Computed values

We ran r2SCAN on monoclinic SrCaPd (space group #14) and found that its mean Bader basin volume (Sr) is 24.7 Å³, its mean Bader basin volume (Ca) is 22.8 Å³ and its mean Bader basin volume (Pd) is 47.8 Å³.

We ran r2SCAN+rVV10 on cubic Nd3Au3Bi4 (space group #220) and found that its mean Bader basin volume (Nd) is 21.0 Å³, its mean Bader basin volume (Au) is 25.9 Å³ and its mean Bader basin volume (Bi) is 31.4 Å³.